Calculations on Lu-doped InGaZnO4 (R3m, 6.25% of In sites, 7.7×10²⁰ cm⁻³) (crystal in which Ga and Zn occupy separate layers, dopants in the neutral charge state, periodically repeated, pristine-host r2SCAN cell, 3m point symmetry at the dopant site) with DFT (r2SCAN) (remark: not checked against measurements) yield a mean radius R1 of the first coordination shell of Lu of 2.215 angstrom, a minimum nearest-neighbour distance of Lu of 2.202 angstrom, a longest Lu nearest-neighbor bond length of 2.228 angstrom, a distance of Lu from the ideal lattice position of 0.13 angstrom and a mean nearest-neighbour distance at the substitution site in the pristine host of 2.188 angstrom.